Calculated properties

We ran r²SCAN+rVV10 on AuAsTe in Ima2 and found that its mean interband ε2 from 800 to 2500 nm is 23.